Within r2SCAN, aluminum substituting for zinc (Al_Zn) (7-fold site) in Zn6La2Ge3 in P-62m (substitution level 1/18) is found to have a substitution energy of 0.28 eV.
Within PET-MAD-S 1.6 (machine-learned potential), molybdenum substituting for palladium (Mo_Pd) in Cu3Au-type Cu3Pd (substitution level 1/8) is found to have a substitution energy of 1.87 eV.
Selenium substituting for fluorine (Se_F) (2-fold site) in a sheet of PtOF2 (substitution level 1/16) was studied in PBEsol, where its substitution energy equals 1.74 eV.
Within r2SCAN+SOC, tantalum substituting for vanadium (Ta_V) (10-fold site) in NiV in Pnma (substitution level 1/16) (remark: doubtful: it includes the strain energy of another functional's geometry) is found to have a substitution energy of -0.07 eV.
Antimony substituting for phosphorus (Sb_P) in Cd2RbCsP2 in P-3m1 (substitution level 1/8) was studied in PBEsol+D3(BJ) (remark: doubtful: it includes the strain energy of another functional's geometry), where its substitution energy equals 0.20 eV.
Within r2SCAN, hydrogen substituting for oxygen (H_O) (4-fold site) in GdFeO3-type VYO3 (substitution level 1/24) is found to have a substitution energy of 4.78 eV.
Within LDA, rhenium substituting for copper (Re_Cu) in wurtzite-stannite Cu2MgSiS4 (substitution level 1/8) (remark: doubtful: it includes the strain energy of another functional's geometry) is found to have a substitution energy of 4.56 eV.
Selenium substituting for phosphorus (Se_P) (next to 6 Rh and 3 Ti) in RhTiP in P31m (substitution level 1/9) was studied in HSE06, where its substitution energy equals 1.33 eV.
Nitrogen substituting for oxygen (N_O) (6-fold site) in La2O3 in C2/m (-1% biaxial strain in the (11-20) plane, 1/18 doping) was studied in SevenNet-l3i5+D3(BJ) (machine-learned potential), where its substitution energy equals 5.08 eV.
Within HSE06, antimony substituting for tellurium (Sb_Te) (site 5 of 5) in Sn4Ge2STe5 in P3m1 (substitution level 1/20) is found to have a substitution energy of 0.57 eV.
Within PBEsol, S substituting for O (next to 2 Sn and 2 Zn) in Zn4HfSnO8 in P2/m (1 in 16) is found to have a substitution energy of 2.73 eV.
Within PBEsol, gold substituting for aluminum (Au_Al) (next to 8 Al and 4 Ti) in HfGa2-type Al2Ti (substitution level 1/16) is found to have a substitution energy of -0.41 eV.
Strontium substituting for calcium (Sr_Ca) (14-fold site) in In2Au3PdCa2 in P3m1 (substitution level 1/8) was studied in MS-B86bl (remark: doubtful: it includes the strain energy of another functional's geometry), where its substitution energy equals 0.36 eV.
Rhodium substituting for cobalt (Rh_Co) (site 2 of 2) in Co4YLa in Pmmm (substitution level 1/16) was studied in MACE-MPA-0 (machine-learned potential), where its substitution energy equals -0.71 eV.
Within PBEsol, boron substituting for nitrogen (B_N) in InHf2N in R-3m (substitution level 1/7) (remark: doubtful) is found to have a substitution energy of 1.72 eV.
Tellurium substituting for arsenic (Te_As) (site 4 of 4) in GaIn7As4Sb4 in Pm (substitution level 1/8) was studied in PBEsol (remark: doubtful), where its substitution energy equals -0.01 eV.
In substituting for Ga (4-fold site) in Sr2Zn4Ga3Ge in C222 (1 in 9) was studied in PBEsol, where its substitution energy equals 0.23 eV.
Within HSE06, gold substituting for aluminum (Au_Al) (site 4 of 4) in Al8Mo3 in C2/m (substitution level 1/24) is found to have a substitution energy of 2.02 eV.
Within r2SCAN, lead substituting for indium (Pb_In) (10-fold site) in In2AgAu6Sb in Cm (substitution level 1/6) is found to have a substitution energy of 0.56 eV.
Sulfur substituting for oxygen (S_O) in GeCu2O4 in C2/c (substitution level 1/16) was studied in rev-vdW-DF2 (remark: doubtful: it includes the strain energy of another functional's geometry), where its substitution energy equals 2.33 eV.
Selenium substituting for oxygen (Se_O) in Bi2BaO6 in P-31m (substitution level 1/18) was studied in r2SCAN+D3(BJ)-ATM, where its substitution energy equals 2.07 eV.
Within PET-OMat-S (machine-learned potential), magnesium substituting for indium (Mg_In) (site 4 of 6) in In6PAs4Sb in P3m1 (substitution level 1/18) is found to have a substitution energy of -0.23 eV.
Lead substituting for sodium (Pb_Na) in TlNaO2 in P6_3/mmc (substitution level 1/8) was studied in r2SCAN (remark: doubtful), where its substitution energy equals 1.79 eV.
Hafnium substituting for zirconium (Hf_Zr) in Pt3RhZr2Si4 in P-4m2 (substitution level 1/8) was studied in r2SCAN, where its substitution energy equals 0.42 eV.
Antimony substituting for calcium (Sb_Ca) in CaB4O7 in Pmn2_1 (substitution level 1/4) was studied in PBEsol+D3 (remark: doubtful: it includes the strain energy of another functional's geometry), where its substitution energy equals 7.79 eV.
Within HSE06, silver substituting for titanium (Ag_Ti) (next to 12 Co and 4 Ti) in Co8NbTi3 in Cm (substitution level 1/9) (remark: doubtful: it includes the strain energy of another functional's geometry) is found to have a substitution energy of 1.82 eV.
Gold substituting for vanadium (Au_V) in CV2 in P-3m1 (substitution level 1/18) was studied in MACE-MPA-0 (machine-learned potential), where its substitution energy equals 2.28 eV.
Molybdenum substituting for niobium (Mo_Nb) in NbS in P-3m1 (substitution level 1/18) was studied in r2SCAN, where its substitution energy equals 1.35 eV.
Nitrogen substituting for selenium (N_Se) (next to 2 Pd and 1 Sn) in SnPdSe4 in C2/m (substitution level 1/24) was studied in vdW-DF-cx (remark: doubtful: it includes the strain energy of another functional's geometry), where its substitution energy equals 2.92 eV.
Within r2SCAN+SOC, S substituting for As (site 6 of 8) in InAl3B4As8 in Cm (1 in 24) (remark: doubtful: it includes the strain energy of another functional's geometry) is found to have a substitution energy of 0.81 eV.
Within r2SCAN, gallium substituting for silver (Ga_Ag) in 3R-InAgO2 (substitution level 1/7) is found to have a substitution energy of -0.43 eV.
Antimony substituting for germanium (Sb_Ge) (4-fold site) in GeS in Amm2 (substitution level 1/12) was studied in LDA (remark: doubtful: it includes the strain energy of another functional's geometry), where its substitution energy equals 0.38 eV.